First-principles data

When triclinic KCaI₂Br (No. 1) is calculated with r2SCAN+rVV10, the energy of mixing from KCaBr3 and KCaI3 in the R-3 structure is 7.320 meV/atom.